Simulation summary

AgAlSnSe4 (space group Imma, #74), neutral tin vacancy (V_Sn), pure-element reservoirs, 28-atom supercell by LDA (remark: doubtful: it includes the strain energy of another functional's geometry) => formation energy E_f 3.95 eV
Ti2PdIn (space group P4/mmm, #123) by r2SCAN => electronic DOS in a window of about ±0.4 eV centered on the Fermi energy 1.109 states/eV per atom
pyrochlore Lu2Ge2O7 (space group Fd-3m), Al substituting for Ge, 1 in 8 by HSE06 => calculated maximum gap around the Fermi energy 5.367 eV, calculated highest occupied to lowest unoccupied eigenvalue gap 0.000 eV
BeZnS2 (space group I-42d, #122) by LDA => calculated maximum gap around the Fermi energy 2.978 eV, calculated highest occupied to lowest unoccupied eigenvalue gap 2.978 eV
Y2Ge2Bi (space group P4/mbm, #127), neutral germanium vacancy (V_Ge), pure-element reservoirs, 30-atom supercell by HSE06 (remark: doubtful: it includes the strain energy of another functional's geometry) => formation energy E_f 0.69 eV
ThFe4P12 (space group Im-3), neutral Th-on-Fe antisite, 34-atom cell by DD-r²SCANH => calculated maximum gap around the Fermi energy 0.226 eV, calculated highest occupied to lowest unoccupied eigenvalue gap 0.226 eV
La3CrAlS7 (space group P6_3, #173), neutral lanthanum vacancy (V_La), pure-element reservoirs, 24-atom supercell by r2SCAN => formation energy E_f 6.73 eV
TiV2NbO8 (space group Pm, #6) by optB88-vdW => electronic DOS in a window of about ±0.4 eV centered on the Fermi energy 0.347 states/eV per atom, spin polarization near the Fermi level 83.87 %, maximum local spin moment 1.271 μB